Simulation summary

* NiAs-type VP [#194]: r2SCAN interband ε_2 at 3 eV 12, interband ε_2 at 5 eV 12
* La₂Cu₃In₅ [#72]: r2SCAN EFG V_zz (La) 5.46 ×10²¹ V/m², asymmetry parameter of the electric field gradient at La 0.05, magnitude of e²qQ/h at the La site 27.2 MHz, maximum lanthanum nuclear quadrupole resonance (NQR) frequency 5.83 MHz
* Hf₃Pd₂ZnAl₃ [#189]: r2SCAN Hf 5d partial density of states at the Fermi level per eV per Hf atom 0.85, Pd 4d partial density of states at the Fermi level per eV per Pd atom 0.17, Zn 3d partial density of states at the Fermi level per eV per Zn atom 0.021, Al 3p partial density of states at the Fermi level per eV per Al atom 0.17
* Sc₄InGaN₂ [#187]: r2SCAN ΔE_f -1.34 eV per atom
* CaZn11Si [C2/m]: r2SCAN per-atom electron population of the occupied Zn(3d) states 10, band center ε_3d − E_F of occupied Zn states -7.94 eV, per-atom electron population of the occupied Si(3p) states 4.0, band center ε_3p − E_F of occupied Si states -4.33 eV
* Fe₂Co₃Al [#65]: r2SCAN worst-axis ρ_0λ 16.5 ×10⁻¹⁶ Ω m², spin polarization of the current 100 %
* Ba3Sr3Ag4 [Amm2]: r2SCAN average Bader charge of Ba 1.01 e, average Bader charge of Sr 0.83 e, average Bader charge of Ag -1.38 e
* Li₄CaB₁₀O₁₆(OH)₄ [#30]: r2SCAN m_h* along b 4.6 m0, m_h* along a 5.4 m0, c-axis hole effective mass 9.3 m0